DFT results

Argon substituting for silicon (ArSi) in TiSi2 (Fddd) (lattice parameters ordered a < b < c) was studied in DFT-r2SCAN, where its point-defect relaxation volume from a 192-site supercell calculation equals 10.0 Å³, its shortest defect–Ti distance equals 2.58 angstrom, its Ar defect-atom offset from the site center, Δr equals 0.09 angstrom and its Bader net charge of the argon atom forming the defect equals -0.25 e.

the gas-phase ion-pair formation e⁻ + Fe(CO)3(NCMe) → Fe(CO)3⁻ + MeCN⁺ + e⁻ (NCMe: acetonitrile) was studied in PBE0-D3(BJ)//ωB97X-D3(BJ) (remark: not checked against measurements; a ground state's spin is unsure), where its 0 K thermochemical limit for the reaction equals 11.44 eV.

the transition state of the gas-phase silylation Ni(CH2CHCH2)Cp + Si2H6 → Ni(SiH3)Cp + SiH3CH2CHCH2 (triplet path) was studied in ωB97X-D3(BJ), where its length of the breaking Ni–C bond equals 2.11 angstrom, its Mayer bond order of the breaking Ni–C bond equals 1.25, its r_Si–Si (bond being broken) equals 2.85 angstrom, its Mayer BO (Si-Si, breaking) equals 0.29, its incipient Ni–Si bond distance equals 2.36 angstrom and its Mayer bond order (MBO) of the Ni–Si bond being formed equals 0.65.

a freestanding (111)-oriented Hf0.5Zr0.5O2 thin film 8 cation layers thick, cut from the ferroelectric orthorhombic Pca2_1 phase (polar along c, Hf and Zr ordered in alternate layers, after adsorption of 4 H2O on each face of the 45 Å² cell) was studied in r2SCAN+rVV10 (remark: not checked against measurements; includes the effect of the field from its faces' net charge), where its surface excess energy per unit area relative to the parent crystal and gaseous H2O at 0 K, averaged over both sides equals -0.082 J/m^2 and its energy with respect to the bulk monoclinic (P21/c) phase and isolated H2O at 0 K equals 24.1 meV per cation.